Simulation summary

Compound & Space group & Case & experimental value & Method & Remark & Result \\
\hline
ordered Ta$_{0.5}$Nb$_{0.5}$Ni$_{3}$ & #123 & - & - & PET-OMat-S (machine-learned potential) & - & lowest zone-centre optic mode frequency (negative when imaginary) 112.2 cm⁻¹ \\
lanthanum manganite (LaMnO$_{3}$) & #148 & - & LaMnO3 (Pnma): ordered moment 3.7 μB (for Mn) & PBEsol & not the ground state & largest on-site spin moment 3.938 Bohr magnetons \\
ordered Sc$_{0.4}$Ga$_{0.4}$Al$_{0.2}$N & #166 & - & - & PBEsol & - & unit cell dimension a 3.054 Å; unit-cell parameter c 36.83 Å; theoretical density 5.465 g cm⁻³; mean nearest-neighbour (NN) spacing 2.129 Å \\
Cu2O & Pn-3m & -0.75% biaxial strain in the (001) plane & unstrained Cu2O (Pn-3m): highest zone-centre phonon 79 meV (Γ4- (Γ15-) mode) & PET-OMat-S (machine-learned potential) & without LO-TO splitting & ω$_{max}$(Γ) 621 cm⁻¹ \\